Simulation summary

Formula & Symmetry & Theory & Result \\
\hline
PbAc2Si2S8 & Cc & r2SCAN+rVV10 & Bader partial charge averaged over Pb sites 1.18 e; Bader partial charge averaged over Ac sites 2.13 e; Bader partial charge averaged over Si sites 2.70 e; Bader partial charge averaged over S sites -1.36 e \\
rhombohedral HgIn4SnS8 & R3m & r2SCAN meta-GGA & Bader partial charge averaged over Hg sites 0.62 e; Bader partial charge averaged over In sites 1.42 e; Bader partial charge averaged over Sn sites 1.17 e; Bader partial charge averaged over S sites -0.93 e \\
tetragonal La4In2O & I4/mmm & r2SCAN meta-GGA & Bader partial charge averaged over La sites 1.32 e; Bader partial charge averaged over In sites -1.91 e; Bader partial charge averaged over O sites -1.45 e \\
monoclinic La6Ru2N & P2_1/c & r2SCAN meta-GGA & Bader partial charge averaged over La sites 1.01 e; Bader partial charge averaged over Ru sites -2.05 e; Bader partial charge averaged over N sites -1.77 e \\
monoclinic CaWO4 & P2/c & r2SCAN meta-GGA & Bader partial charge averaged over Ca sites 1.65 e; Bader partial charge averaged over W sites 3.09 e; Bader partial charge averaged over O sites -1.19 e \\
monoclinic Cs3Cu3Ta2S8 & C2 & r2SCAN+rVV10 & Bader partial charge averaged over Cs sites 0.83 e; Bader partial charge averaged over Cu sites 0.47 e; Bader partial charge averaged over Ta sites 1.96 e; Bader partial charge averaged over S sites -0.98 e \\
monoclinic La2Au2As3 & C2/m & r2SCAN meta-GGA & Bader partial charge averaged over La sites 1.65 e; Bader partial charge averaged over Au sites -0.46 e; Bader partial charge averaged over As sites -0.79 e \\
Ti5Sn2C3 & R-3m & r2SCAN meta-GGA & Bader partial charge averaged over Ti sites 1.56 e; Bader partial charge averaged over Sn sites -0.87 e; Bader partial charge averaged over C sites -2.02 e \\
tetragonal Sr5Mg & P4/mmm & r2SCAN meta-GGA & Bader partial charge averaged over Sr sites 0.34 e; Bader partial charge averaged over Mg sites -1.71 e \\
orthorhombic CuMnSn2Se5 & Cmc2_1 & r2SCAN meta-GGA & Bader partial charge averaged over Cu sites 0.47 e; Bader partial charge averaged over Mn sites 1.16 e; Bader partial charge averaged over Sn sites 1.02 e; Bader partial charge averaged over Se sites -0.73 e \\
tetragonal NaBa4Bi3O & I4/mcm & r2SCAN+rVV10 & Bader partial charge averaged over Na sites 0.80 e; Bader partial charge averaged over Ba sites 1.30 e; Bader partial charge averaged over Bi sites -1.51 e; Bader partial charge averaged over O sites -1.45 e \\
orthorhombic AuSbO4 & Cmmm & r2SCAN+rVV10 & Bader partial charge averaged over Au sites 1.36 e; Bader partial charge averaged over Sb sites 3.04 e; Bader partial charge averaged over O sites -1.10 e \\
monoclinic C10H10FN2O2V & C2/c & r2SCAN+rVV10 & Bader partial charge averaged over N sites -1.36 e; Bader partial charge averaged over H sites 0.11 e; Bader partial charge averaged over V sites 2.23 e; Bader partial charge averaged over C sites 0.19 e; Bader partial charge averaged over O sites -0.89 e; Bader partial charge averaged over F sites -0.72 e \\
rhombohedral Cs2Ni3PdF12 & R-3m & r2SCAN+U & Bader partial charge averaged over Cs sites 0.95 e; Bader partial charge averaged over Ni sites 1.53 e; Bader partial charge averaged over Pd sites 1.86 e; Bader partial charge averaged over F sites -0.69 e \\
tetragonal Mg2RhIn & I-4m2 & r2SCAN meta-GGA & Bader partial charge averaged over Mg sites 1.54 e; Bader partial charge averaged over Rh sites -2.13 e; Bader partial charge averaged over In sites -0.94 e \\
monoclinic La3Pt2Sn4 & C2/m & r2SCAN meta-GGA & Bader partial charge averaged over La sites 1.49 e; Bader partial charge averaged over Pt sites -1.43 e; Bader partial charge averaged over Sn sites -0.41 e \\